Calculated properties

With LAK, we obtain for tetragonal ordered LiAg2Sn0.5Ge0.5 (No. 123) (1:1 superlattice) a calculated band gap of 0.0 eV.